[PBE] Ca₃MgF₈ (Cmmm), -3% (010) biaxial strain, out-of-plane dimension fixed: strain energy per atom = 18.01 meV atom⁻¹, average in-plane stress (σxx + σyy)/2 (tensile > 0) = -7.192 GPa
[PBE+U] AgFe₃F₁₀ (Cc): maximum local spin moment = 4.370 μ_B
[PBE] VNiSi (P6̄2m) (remark: not the ground state): computed energy gap = 0.00 eV
[r²SCAN] La₂Sb (I4/mmm): c33 = 111.4 GPa, c44 = 28.47 GPa, Poisson's ratio (Voigt–Reuss–Hill average) = 0.252, longitudinal wave velocity of the polycrystalline aggregate = 3.811 km/s, speed of sound (shear waves, polycrystal) = 2.194 km/s, Debye temperature from elastic constants = 226.1 K
[PBE] Dy2ScFe2 (P4/mbm): unit-cell parameter a = 7.066 Å, unit-cell edge length c = 4.218 Å
[PET-OMAD-S (machine-learned potential)] matlockite (PbFCl) (P4/nmm), -4.5% uniaxial deformation along [001], cell otherwise fixed: strain energy per atom = 9.817 meV atom⁻¹, uniaxial tensile stress (negative in compression) = -3.776 GPa
[PBEsol] TiMoN2 (P-6m2), -1.5% biaxial strain in the (0001) plane: computed energy gap = 0.00 eV
[r²SCAN] Nb₂ZrRe (P2/m) (remark: doubtful: it includes the strain energy of another functional's geometry): ΔHf = -0.08 eV/atom